DFT results

With r2SCAN on HSE06 geometries, we obtain for a Lu-for-Hf substitution (LuHf) in HfO$_2$ (Pca2$_1$, no. 29) (charge 0, spin 1/2, about C1 symmetry, nucleus: Hf with 7 O at 2.09 to 2.22 Å, 2.12 Å from the atom with the most spin) (remark: a lower, rearranged state exists; the defect's images may have set the spin's place; the electron may be partly the host's own) a net spin on the atom (in its Voronoi cell) of -0.008 electrons.

Calculations on N on C's site next to a vacancy of Si in 3C-SiC (F-43m) (3C polytype, charge -1, spin 1, about C3v symmetry, nucleus: Si with 4 C at 1.88 to 1.89 Å, 4.66 Å from the atom with the most spin, mean of 6 alike) with DFT-HSE06 yield a net spin on the atom (in its Voronoi cell) of 0.004 electrons, a net p spin on the atom (in its PAW sphere) of 0.002 electrons and a net d spin on the atom (in its PAW sphere) of 0.001 electrons.